Calculated properties

DFT-PBE predicts that Y2Cu2CdTe5 (R3m) has a crystal density of 5.84 g/cc, an energy relative to competing phases of 36 meV per atom and a cohesive energy of 3.62 eV per atom.

DFT (r2SCAN) predicts that Sr2Cu3O4Cl2 (I4/mmm) has a crystal density of 4.39 g/cc and a cohesive energy of 4.43 eV per atom.